Sr2AlO3H [I4mm], external pressure of 3 GPa | GGA-PBEsol | softest optical mode frequency at q = 0 (negative if unstable): 135.9 cm⁻¹ | ⟨ε∞⟩: 3.916 | mean long-wavelength refractive index: 1.979 | birefringence n∥ − n⊥ relative to the optic axis: 0.032
V5Pd [Cmmm] | HSE03 (remark: without LO-TO splitting) | highest Γ-point phonon frequency: 300 cm⁻¹